RhAu in P4/mmm (non-spin-polarized) was studied in r2SCAN+rVV10, where its ρ equals 16.24 g/cm^3, its atomization energy per atom equals 4.57 eV atom⁻¹ and its N(EF) equals 1.817 per eV per atom.

the ScPdGa (100) surface in Pnma was studied in r2SCAN meta-GGA, where its surface energy equals 1.5 J/m².